{"formula": "bare TiN(100) slab", "case": "reaction [C6H5O3P]H* + MoCl5 → [C6H5O3P]MoCl4* + HCl at a full inhibitor layer of phenylphosphonic acid (bound by PhPO3H2 → PC6H6O3* + ½ H2; 4.5 per nm²), less one molecule per cell,, simulation cell cross-section 1.78 nm²", "xc": "rev-vdW-DF2//r2SCAN+rVV10", "remark": "not checked against measurements", "adsorbed-product state energy with respect to the isolated reactants [eV]": 0.63, "overall reaction energy, separated reactants to separated products [eV]": 0.43}
{"formula": "low-cristobalite SiO2(101) carrying 4.9 single (non-geminal) silanols per nm²", "case": "reaction O-H* + HfCp(NMe2)3 → O-Hf(C5H5)(NMe2)2* + HNMe2 (HfCp(NMe2)3 = (cyclopentadienyl)tris(dimethylamido)hafnium), simulation cell cross-section 1.63 nm²", "xc": "HSE06-D3(BJ)//r2SCAN+rVV10", "remark": "not checked against measurements", "adsorbed-product state energy with respect to the isolated reactants [eV]": -2.25, "overall reaction energy, separated reactants to separated products [eV]": -1.67, "energy cost of desorbing the volatile by-product [eV]": 0.58}
{"formula": "amorphous HfO2 with 6.7 OH per nm²", "case": "reaction O-H* + LaCp3 → O-La(C5H5)2* + CpH (LaCp3 = tris(cyclopentadienyl)lanthanum) at a full inhibitor layer of aniline (bound by aniline + OH* → C6H6N* + H2O; 4.2 per nm²), less one molecule per cell,, 1.19 nm² cell", "xc": "r2SCAN+rVV10", "remark": "not checked against measurements; a surface atom is drawn up, over an unknown barrier; one patch of a glass that a learned potential made", "adsorbed-product state energy with respect to the isolated reactants [eV]": 0.60, "overall reaction energy, separated reactants to separated products [eV]": 0.42}
{"formula": "clean (111) surface of copper", "case": "reaction MoO2(acac)2 → MoO2(acac)* + acac* (MoO2(acac)2 = bis(acetylacetonato)dioxomolybdenum), simulation cell cross-section 1.48 nm²", "xc": "RPBE//r2SCAN+rVV10", "remark": "not checked against measurements", "ΔE_rxn (separated reactants → adsorbed products, surface annealed) [eV]": 1.93}
{"formula": "clean (110) surface of tungsten", "case": "reaction HfCl4 → HfCl3* + Cl* at a full inhibitor layer of imidazole (bound by imidazole → C3H3N2* + ½ H2; 6.1 per nm²), less one molecule per cell,, simulation cell cross-section 1.48 nm²", "xc": "rev-vdW-DF2//r2SCAN+rVV10", "remark": "not checked against measurements; the inhibitors move aside, over an unknown barrier", "adsorbed-product state energy with respect to the isolated reactants [eV]": -1.22}
{"formula": "clean (0001) surface of ruthenium", "case": "reaction Ru(tmm)(CO)3 → Ru(tmm)(CO)2* + CO* (Ru(tmm)(CO)3 = tricarbonyl(trimethylenemethane)ruthenium) at a full inhibitor layer of (tert-butyl)(dimethylamino)dimethylsilane (bound by SiMe2(tBu)(NMe2) → SiC8H20N* + ½ H2; 1.9 per nm²), simulation cell cross-section 1.57 nm²", "xc": "r2SCAN+rVV10", "remark": "not checked against measurements; the inhibitors move aside, over an unknown barrier", "adsorbed-product state energy with respect to the isolated reactants [eV]": -2.20}